Computed values

formula, symmetry, system, theory, remark, result
Pb3GeSe4, -, 2D sheet, DFT (PBEsol), doubtful, E_vac − E_CBM 3.0 eV
Bi3Tl2LiSe6, No. 12, "ε_biax = +1.5% in the (010) plane, all other strains zero", HSE06@PBE, -, theoretical Eg 0.8 eV